We ran DFT (PBEsol) on RhCu5 (R32) and found that its electron-phonon resistivity at 300 K is 7 uOhm cm.